When the cleavage of the Si–N bond of the silicon nitride cluster model Si(NHSiH3)2(NH2)-NHSiH3 by HF in aqueous solution (3 added explicit waters, c(etchant) = 1 mol/L, along the associative path) is calculated with LC-ωPBE-D3(BJ)/SMD//B3LYP-D4 (remark: this method missed its lab check; in ωB97M-V/SMD it lies below a neighboring minimum, so is no barrier from that side), the Gibbs energy of the second transition state relative to the separated reactants (2 H transfers, 25 °C) is 20.7 kJ/mol.

We ran ωB97M-V/SMD//B3LYP-D4 on the aqueous cleavage of the Si-B bond of SiH2(OH)-BH3⁻ (a cluster model of boron-doped silicon) by HF2⁻ with NH4⁺ (3 further explicit waters, etchant at 1 mol/L, its parts already together, direct path with no adduct) (remark: this method missed its lab check; no saddle was found, so a constrained structure stands in for it) and found that its Gibbs energy of the second transition state relative to the separated reactants (Si-F forms and Si-B breaks, 25 °C) is 50.2 kJ/mol.

When the Si–N bond-breaking reaction with two HF in aqueous etching of SiCN, modeled by the Si(CH3)3-NHSiH3 cluster (3 extra explicit H2O, [preassociated etchant] = 1 M, associative mechanism) is calculated with ωB97M-V/C-PCM//B3LYP-D4 (remark: this method missed its lab check; in ωB97M-V/SMD it lies below a neighboring minimum, so is no barrier from that side), the Gibbs energy of the second transition state relative to the separated reactants (Si-N breaks, 25 °C) is 21.0 kJ/mol.

We ran r2SCAN-D4/SMD//B3LYP-D4 on NH3-assisted hydrolysis of the Si–N bond in the silicon nitride cluster model Si(NH2)2F-N(SiH3)2 in aqueous solution (3 added explicit waters, c(etchant) = 1 mol/L, along the associative path) (remark: this method missed its lab check; in ωB97M-V/SMD it lies below a neighboring minimum, so is no barrier from that side) and found that its Gibbs energy of the second transition state relative to the separated reactants (H transfer, 25 °C) is 19.5 kJ/mol, its Gibbs energy of the third transition state relative to the separated reactants (H transfer, 25 °C) is 9.0 kJ/mol, its Gibbs energy of the fourth transition state relative to the separated reactants (H transfer, 25 °C) is 13.5 kJ/mol and its Gibbs energy of the sixth transition state relative to the separated reactants (H transfer, 25 °C) is 11.3 kJ/mol.

We ran PBE0-D3(BJ)/SMD//B3LYP-D4 on B–N bond cleavage in B(NH2)2–NHB(NH2)2 (cluster model of BN) by aqueous HF (3 added explicit waters, c(etchant) = 1 mol/L, along the associative path) (remark: this method missed its lab check; in ωB97M-V/SMD it lies below a neighboring minimum, so is no barrier from that side) and found that its Gibbs energy of the second transition state relative to the separated reactants (H transfer, 25 °C) is 17.5 kJ/mol and its Gibbs energy of the third transition state relative to the separated reactants (H transfer, 25 °C) is 15.1 kJ/mol.